At the r2SCAN+rVV10 level, a surface O atom (bonded to H and 2 Hf, and to Hf of the adsorbate; level with the adsorbate-free surface's top heavy atom) beside intact adsorbed Hf(NMe2)4 on hydroxylated m-HfO2(001) slab with 7.6 bridge-bonded OH per nm² of surface (at a coverage of 0.95/nm²) (remark: at best metastable, as a reacted form is lower) shows an oxygen–hydrogen bond length of 0.97 Å, a smallest bonded O–Hf distance of 2.21 Å, a maximum O–Hf bond length of 2.24 Å and an O–Hf bond length to the adsorbate of 2.38 Å.